Calculated properties

r2SCAN+rVV10 predicts that a (001) superlattice of perovskite SrTiO3 and SrZrO3 (3 and 1 cation planes in turn, stress-free, space group Pc, pseudocubic axes a ≤ b) (remark: this method missed its lab check; the cell is polar, so this may be a frozen ferroelectric's response; its symmetry isn't settled; omits the quantum motion that keeps real SrTiO3 non-polar) has a soft phonon frequency for polarization along a of 25 cm-1, a soft-mode frequency ω$_{s}$ in the b direction of 25 cm-1, a frequency of the soft mode polarized along c of 152 cm-1, a relative weight of the soft mode in the phonon part of the permittivity (E ∥ a) of 0.26, a soft-mode fraction of the ionic dielectric constant along b of 0.26 and a soft-mode fraction of the ionic dielectric tensor component ε$_{ion}$,cc of 0.36.
r2SCAN+rVV10 gives BaTiO$_{3}$ perovskite, 2 Ba replaced by K and 2 Ti replaced by Nb, 8 formula units (monoclinic Cm, one special quasirandom structure, stress-free, pseudocubic axes a ≤ b ≤ c) (remark: this method missed its lab check; the cell is polar, so this may be a frozen ferroelectric's response) a soft phonon frequency for polarization along a of 90 cm-1, a soft-mode frequency ω$_{s}$ in the b direction of 90 cm-1, a frequency of the soft mode polarized along c of 126 cm-1, a relative weight of the soft mode in the phonon part of the permittivity (E ∥ a) of 0.28, a soft-mode fraction of the ionic dielectric constant along b of 0.28 and a soft-mode fraction of the ionic dielectric tensor component ε$_{ion}$,cc of 0.13.
PBEsol gives anatase TiO2 with 2 W for Ti and 1 Ti vacancy in 16 formula units (lowest arrangement found, stress-free, space group C2, the ideal anatase cell's axes a ≤ b) (remark: the same calculation in r2SCAN+rVV10 missed its lab check) a soft phonon frequency for polarization along a of 210 cm-1, a soft-mode frequency ω$_{s}$ in the b direction of 210 cm-1, a frequency of the soft mode polarized along c of 319 cm-1, a relative weight of the soft mode in the phonon part of the permittivity (E ∥ a) of 0.09, a soft-mode fraction of the ionic dielectric constant along b of 0.09 and a soft-mode fraction of the ionic dielectric tensor component ε$_{ion}$,cc of 0.49.
PBEsol predicts that rutile TiO$_{2}$ with 1 Ti replaced by Ce in a supercell of 16 formula units (stress-free, space group Cm, the ideal rutile cell's axes a ≤ b) (remark: the same calculation in r2SCAN+rVV10 missed its lab check; the rutile cell can't hold a distortion that may lower it; functionals disagree on how polar it is; the cell is polar, so this may be a frozen ferroelectric's response; its symmetry isn't settled; undoped rutile TiO2 comes out much too soft) has a soft phonon frequency for polarization along a of 55 cm-1, a soft-mode frequency ω$_{s}$ in the b direction of 55 cm-1, a frequency of the soft mode polarized along c of 87 cm-1, a relative weight of the soft mode in the phonon part of the permittivity (E ∥ a) of 0.27, a soft-mode fraction of the ionic dielectric constant along b of 0.27 and a soft-mode fraction of the ionic dielectric tensor component ε$_{ion}$,cc of 0.15.
PBEsol predicts that a perovskite SrZrO$_{3}$/BaZrO$_{3}$ (111) superlattice (1 and 1 cation planes in turn, stress-free, space group Pmn21, pseudocubic axes a ≤ b ≤ c) (remark: the same calculation in r2SCAN+rVV10 missed its lab check; the cell is polar, so this may be a frozen ferroelectric's response) has a soft phonon frequency for polarization along a of 110 cm-1, a soft-mode frequency ω$_{s}$ in the b direction of 117 cm-1, a frequency of the soft mode polarized along c of 117 cm-1, a relative weight of the soft mode in the phonon part of the permittivity (E ∥ a) of 0.19, a soft-mode fraction of the ionic dielectric constant along b of 0.11 and a soft-mode fraction of the ionic dielectric tensor component ε$_{ion}$,cc of 0.11.
PBEsol gives an anatase-type TiO$_{2}$–GeO$_{2}$ superlattice with (001) stacking (repeated bilayers of 5 and 1 cation planes, free of stress, I-4m2 symmetry, axes follow the ideal anatase cell, labeled so that a ≤ b) (remark: the same calculation in r2SCAN+rVV10 missed its lab check) a soft phonon frequency for polarization along a of 247 cm-1, a soft-mode frequency ω$_{s}$ in the b direction of 247 cm-1, a frequency of the soft mode polarized along c of 375 cm-1, a relative weight of the soft mode in the phonon part of the permittivity (E ∥ a) of 0.55, a soft-mode fraction of the ionic dielectric constant along b of 0.55 and a soft-mode fraction of the ionic dielectric tensor component ε$_{ion}$,cc of 0.49.
LDA gives perovskite SrHfO$_{3}$ with 1 In_Hf and 1 Nb_Hf substitutions in 8 formula units (minimum-energy configuration among those sampled, fully optimized, P-1 symmetry, a ≤ b ≤ c in pseudocubic notation) (remark: the same calculation in r2SCAN+rVV10 missed its lab check) a soft phonon frequency for polarization along a of 132 cm-1, a soft-mode frequency ω$_{s}$ in the b direction of 193 cm-1, a frequency of the soft mode polarized along c of 209 cm-1, a relative weight of the soft mode in the phonon part of the permittivity (E ∥ a) of 0.16, a soft-mode fraction of the ionic dielectric constant along b of 0.17 and a soft-mode fraction of the ionic dielectric tensor component ε$_{ion}$,cc of 0.16.
PBEsol predicts that a perovskite BaTiO$_{3}$/BaZrO$_{3}$ (001) superlattice (1 and 1 cation planes in turn, stress-free, space group Amm2, pseudocubic axes a ≤ b) (remark: the same calculation in r2SCAN+rVV10 missed its lab check; the cell is polar, so this may be a frozen ferroelectric's response; its symmetry isn't settled) has a soft phonon frequency for polarization along a of 120 cm-1, a soft-mode frequency ω$_{s}$ in the b direction of 120 cm-1, a frequency of the soft mode polarized along c of 124 cm-1, a relative weight of the soft mode in the phonon part of the permittivity (E ∥ a) of 0.24, a soft-mode fraction of the ionic dielectric constant along b of 0.24 and a soft-mode fraction of the ionic dielectric tensor component ε$_{ion}$,cc of 0.48.